Relaxed structures from a DFT study of the step O-H* + Ru(EtCp)(dmpd) → O-Ru(dmpd)* + EtCpH (dmpd = 2,4-dimethylpentadienyl) on α-cristobalite SiO2(101) with 4.9 single silanols per nm²

They can include metastable forms, forms that only their symmetry keeps from distorting, and reference structures, such as a clean host or a free molecule. Many lattices were held, and may come from another functional. Learned potentials proposed many of the starting structures, and made any amorphous part.

A slab (7 C, 26 H, 64 O, 1 Ru and 32 Si atoms), relaxed in r2SCAN+rVV10 with the first 40 atoms held:
130
Lattice="12.8567 0 0 -2.0524 12.6918 0 0 0 23" pbc="T T F"
H 7.08 2.814 4.75
H 3.353 5.987 4.75
H -0.375 9.16 4.75
H 8.755 12.333 4.75
H 1.73 0.184 5.224
H 10.859 3.357 5.224
H 7.132 6.53 5.224
H 3.405 9.703 5.224
O 5.86 1.102 6.082
Si 6.589 2.542 6.105
O 2.133 4.275 6.082
Si 2.862 5.715 6.105
O 11.262 7.448 6.082
Si -0.866 8.888 6.105
O 7.535 10.621 6.082
Si 8.264 12.061 6.105
O 9.267 0.518 6.523
O 5.539 3.691 6.523
O 1.812 6.864 6.523
O 10.941 10.037 6.523
Si 2.254 0.295 6.593
O 0 2.816 6.648
Si 11.383 3.467 6.593
O 9.129 5.989 6.648
Si 7.656 6.64 6.593
O 5.402 9.162 6.648
Si 3.929 9.813 6.593
O 1.675 12.335 6.648
O 2.383 1.84 7.04
O 11.512 5.013 7.04
O 7.785 8.186 7.04
O 4.058 11.358 7.04
Si 5.232 0.017 7.095
Si 1.505 3.19 7.095
Si 10.634 6.363 7.095
Si 6.907 9.536 7.095
O 7.806 2.577 7.164
O 4.078 5.75 7.164
O 0.351 8.923 7.164
O 9.481 12.096 7.164
Si 9.106 1.718 7.606
O 10.408 2.675 7.618
Si 5.378 4.894 7.607
O 6.683 5.848 7.616
Si 1.649 8.065 7.604
O 2.956 9.018 7.615
Si 10.781 11.237 7.606
O -0.776 12.197 7.614
O 5.23 0.673 8.568
O 1.516 3.838 8.57
O 10.647 7.001 8.576
O 6.951 10.184 8.568
O 8.921 1.146 9.112
O 5.192 4.349 9.121
O 1.447 7.488 9.099
O 10.593 10.656 9.102
Si 4.543 0.44 10.008
O 0.043 2.193 9.998
Si 0.832 3.61 10.007
O 9.182 5.351 10.004
Si 9.968 6.771 10.015
O 5.466 8.52 9.958
Si 6.258 9.933 9.992
O 1.712 11.72 9.999
O -0.186 4.825 10.326
O 8.95 7.982 10.341
O 5.226 11.144 10.289
O 3.556 1.67 10.353
Si 1.909 7.734 10.635
Si 11.078 10.874 10.638
Si 9.38 1.359 10.654
Si 5.639 4.566 10.665
O 10.852 0.772 10.938
O 7.109 3.96 10.94
O 3.383 7.113 10.881
O -0.316 10.265 10.897
O 9.462 2.924 11.038
O 2.043 9.292 10.995
O -1.685 12.448 10.992
O 5.746 0.479 11.105
Si 12.411 1.139 11.139
O 1.99 3.651 11.134
O 5.755 6.132 11.059
Si 4.92 7.513 11.115
O 7.398 9.968 11.139
Si 8.662 4.321 11.151
O 11.122 6.798 11.151
Si 1.232 10.692 11.189
Si 4.987 12.267 11.421
Si 3.306 2.784 11.507
Si -0.405 5.938 11.486
Si 8.73 9.109 11.489
O 8.322 0.544 11.591
O 4.582 3.779 11.605
O 0.861 6.938 11.585
O 10 10.103 11.581
O -0.178 1.811 12.601
O 8.92 5.005 12.61
O 5.128 8.277 12.552
O 1.515 11.352 12.597
H 4.731 10.504 12.803
O 4.61 11.468 12.819
H 0.748 1.792 12.892
O 2.914 2.092 12.92
H 9.84 4.986 12.914
O -0.75 5.197 12.899
H 6.033 8.248 12.897
O 8.374 8.386 12.907
H -0.359 4.328 13.049
H 8.729 7.501 13.052
H 3.42 1.319 13.246
H 6.232 1.735 13.886
Ru 2.725 12.078 14.011
H 8.08 0.413 14.513
C 5.544 1.254 14.585
H 0.106 12.362 14.826
H 4.778 1.933 14.947
C 3.135 0.027 15.153
C 7.631 0.069 15.447
C 6.141 0.263 15.427
H 3.151 1.081 15.414
H 0.502 10.144 15.583
H 5.86 11.717 15.601
C 1.869 11.768 15.871
C 3.28 11.982 16.072
H 8.066 0.663 16.257
H 2.063 9.648 16.267
C 1.304 10.433 16.265
H 3.819 11.146 16.516
H 0.876 10.495 17.272

A slab (7 C, 26 H, 64 O, 1 Ru and 32 Si atoms), relaxed in rev-vdW-DF2 with the first 40 atoms held:
130
Lattice="12.8567 0 0 -2.0524 12.6918 0 0 0 23" pbc="T T F"
H 7.08 2.814 4.75
H 3.353 5.987 4.75
H -0.375 9.16 4.75
H 8.755 12.333 4.75
H 1.73 0.184 5.224
H 10.859 3.357 5.224
H 7.132 6.53 5.224
H 3.405 9.703 5.224
O 5.86 1.102 6.082
Si 6.589 2.542 6.105
O 2.133 4.275 6.082
Si 2.862 5.715 6.105
O 11.262 7.448 6.082
Si -0.866 8.888 6.105
O 7.535 10.621 6.082
Si 8.264 12.061 6.105
O 9.267 0.518 6.523
O 5.539 3.691 6.523
O 1.812 6.864 6.523
O 10.941 10.037 6.523
Si 2.254 0.295 6.593
O 0 2.816 6.648
Si 11.383 3.467 6.593
O 9.129 5.989 6.648
Si 7.656 6.64 6.593
O 5.402 9.162 6.648
Si 3.929 9.813 6.593
O 1.675 12.335 6.648
O 2.383 1.84 7.04
O 11.512 5.013 7.04
O 7.785 8.186 7.04
O 4.058 11.358 7.04
Si 5.232 0.017 7.095
Si 1.505 3.19 7.095
Si 10.634 6.363 7.095
Si 6.907 9.536 7.095
O 7.806 2.577 7.164
O 4.078 5.75 7.164
O 0.351 8.923 7.164
O 9.481 12.096 7.164
Si 9.108 1.714 7.628
O 10.417 2.677 7.649
Si 5.379 4.889 7.629
O 6.692 5.848 7.647
Si 1.65 8.061 7.627
O 2.966 9.018 7.646
Si 10.782 11.232 7.628
O -0.766 12.197 7.646
O 5.232 0.679 8.582
O 1.52 3.848 8.581
O 10.65 7.012 8.587
O 6.956 10.195 8.578
O 8.909 1.133 9.143
O 1.431 7.479 9.132
O 10.577 10.641 9.132
O 5.179 4.336 9.152
Si 4.535 0.441 10.03
O 0.049 2.173 10.014
Si 0.824 3.611 10.024
O 9.182 5.334 10.021
Si 9.959 6.773 10.033
O 5.468 8.504 9.974
Si 6.25 9.937 10.009
O 1.716 11.701 10.028
O -0.22 4.822 10.336
O 5.194 11.147 10.295
O 3.524 1.671 10.366
O 8.915 7.982 10.352
Si 9.391 1.336 10.693
Si 5.647 4.544 10.706
Si 1.915 7.71 10.678
Si 11.086 10.847 10.676
O 3.393 7.058 10.905
O -0.306 10.202 10.918
O 10.866 0.715 10.964
O 7.12 3.904 10.968
O -1.638 12.428 11.043
O 5.737 0.505 11.147
O 9.51 2.909 11.091
O 5.797 6.118 11.113
O 2.087 9.274 11.062
Si 12.428 1.118 11.178
O 1.979 3.678 11.172
Si 8.676 4.303 11.191
O 11.11 6.824 11.188
Si 4.931 7.496 11.152
O 7.387 9.997 11.176
Si 1.239 10.671 11.235
Si 3.288 2.778 11.547
Si -0.425 5.927 11.524
Si 8.709 9.102 11.527
Si 4.972 12.261 11.458
O 8.327 0.529 11.649
O 0.863 6.916 11.646
O 10.002 10.084 11.641
O 4.586 3.763 11.666
O -0.173 1.811 12.648
O 5.125 8.284 12.595
O 8.92 5.009 12.659
O 1.483 11.354 12.654
H 4.698 10.465 12.829
H 0.766 1.791 12.943
O -0.801 5.166 12.936
H 6.04 8.252 12.948
O 8.322 8.359 12.945
O 4.581 11.441 12.856
O 2.87 2.069 12.96
H 9.851 4.987 12.967
H -0.422 4.277 13.073
H 8.664 7.455 13.076
H 3.388 1.287 13.289
H 6.214 1.74 13.932
Ru 2.707 12.069 14.063
H 8.09 0.417 14.552
C 5.534 1.249 14.645
H 0.084 12.361 14.906
H 4.768 1.932 15.025
C 3.125 0.022 15.229
C 7.64 0.064 15.492
C 6.144 0.252 15.478
H 3.143 1.082 15.501
H 5.878 11.704 15.644
H 0.48 10.127 15.663
C 1.866 11.754 15.939
C 3.284 11.966 16.129
H 8.079 0.662 16.31
H 2.06 9.621 16.33
C 1.298 10.416 16.339
H 3.83 11.122 16.569
H 0.881 10.478 17.361

A slab (7 C, 26 H, 64 O, 1 Ru and 32 Si atoms), relaxed in PBEsol with the first 40 atoms held:
130
Lattice="12.8567 0 0 -2.0524 12.6918 0 0 0 23" pbc="T T F"
H 7.08 2.814 4.75
H 3.353 5.987 4.75
H -0.375 9.16 4.75
H 8.755 12.333 4.75
H 1.73 0.184 5.224
H 10.859 3.357 5.224
H 7.132 6.53 5.224
H 3.405 9.703 5.224
O 5.86 1.102 6.082
Si 6.589 2.542 6.105
O 2.133 4.275 6.082
Si 2.862 5.715 6.105
O 11.262 7.448 6.082
Si -0.866 8.888 6.105
O 7.535 10.621 6.082
Si 8.264 12.061 6.105
O 9.267 0.518 6.523
O 5.539 3.691 6.523
O 1.812 6.864 6.523
O 10.941 10.037 6.523
Si 2.254 0.295 6.593
O 0 2.816 6.648
Si 11.383 3.467 6.593
O 9.129 5.989 6.648
Si 7.656 6.64 6.593
O 5.402 9.162 6.648
Si 3.929 9.813 6.593
O 1.675 12.335 6.648
O 2.383 1.84 7.04
O 11.512 5.013 7.04
O 7.785 8.186 7.04
O 4.058 11.358 7.04
Si 5.232 0.017 7.095
Si 1.505 3.19 7.095
Si 10.634 6.363 7.095
Si 6.907 9.536 7.095
O 7.806 2.577 7.164
O 4.078 5.75 7.164
O 0.351 8.923 7.164
O 9.481 12.096 7.164
Si 9.109 1.717 7.624
O 10.415 2.677 7.636
Si 5.381 4.892 7.624
O 6.69 5.849 7.634
Si 1.652 8.063 7.622
O 2.962 9.019 7.634
Si 10.783 11.235 7.624
O -0.768 12.197 7.634
O 5.228 0.663 8.584
O 1.524 3.835 8.582
O 10.653 7.004 8.584
O 6.944 10.186 8.579
O 8.927 1.161 9.148
O 1.448 7.494 9.131
O 10.591 10.668 9.136
O 5.198 4.363 9.155
Si 4.538 0.438 10.034
O 0.042 2.173 10.011
Si 0.83 3.599 10.023
O 9.172 5.341 10.012
Si 9.962 6.767 10.025
O 5.445 8.516 9.974
Si 6.245 9.933 10.011
O 1.7 11.714 10.045
O -0.204 4.816 10.326
O 8.93 7.981 10.337
O 5.207 11.148 10.314
O 3.545 1.678 10.364
Si 9.373 1.37 10.705
Si 5.631 4.58 10.714
Si 1.894 7.729 10.685
Si 11.062 10.873 10.689
O 10.848 0.783 11.015
O 7.103 3.973 11.018
O 3.373 7.11 10.957
O -0.329 10.257 10.964
O 5.74 0.501 11.141
O 9.459 2.935 11.115
O 5.753 6.148 11.13
O 2.032 9.288 11.073
O -1.694 12.446 11.075
Si 12.415 1.155 11.199
O 1.979 3.66 11.169
Si 8.664 4.346 11.208
O 11.112 6.81 11.174
Si 4.914 7.535 11.172
O 7.387 9.979 11.167
Si 1.222 10.697 11.255
Si 3.295 2.776 11.544
Si -0.428 5.914 11.51
Si 8.708 9.088 11.514
Si 4.972 12.264 11.465
O 8.317 0.54 11.644
O 0.847 6.912 11.636
O 9.984 10.084 11.633
O 4.572 3.781 11.656
O -0.138 1.871 12.645
O 5.155 8.334 12.597
O 8.96 5.075 12.65
O 1.513 11.368 12.667
H 4.703 10.483 12.84
H 0.816 1.858 12.901
O -0.817 5.143 12.908
H 9.91 5.061 12.911
H 6.091 8.311 12.9
O 8.317 8.33 12.918
O 4.573 11.46 12.866
O 2.881 2.069 12.954
H -0.473 4.232 13.009
H 8.626 7.405 13.008
H 3.398 1.286 13.296
H 6.195 1.745 13.938
Ru 2.71 12.082 14.07
H 8.073 0.4 14.558
C 5.513 1.25 14.65
H 0.091 12.371 14.871
H 4.743 1.932 15.031
C 3.13 0.033 15.203
C 7.619 0.083 15.51
C 6.131 0.26 15.482
H 3.146 1.096 15.476
H 0.46 10.148 15.662
H 5.863 11.731 15.707
C 1.855 11.764 15.927
C 3.269 11.972 16.123
H 8.055 0.716 16.305
H 2.039 9.639 16.338
C 1.281 10.44 16.336
H 3.814 11.123 16.562
H 0.861 10.514 17.357
